First-principles data

Task: estimate the rev-vdW-DF2 result for solid Al2(NMe2)4(Me)2 (molecular crystal, space group P21/c, 4 formula units per primitive cell, hypothetical packing copied from the Ga analogue, an ordered model of a disordered crystal).
Answer: average Al–N bond length 1.929 Å, average Al–C bond length 1.976 Å, smallest intermolecular H–H separation 2.10 Å, smallest intermolecular C–H separation 2.69 Å, smallest intermolecular N–H separation 2.77 Å and smallest intermolecular Al–C separation 4.14 Å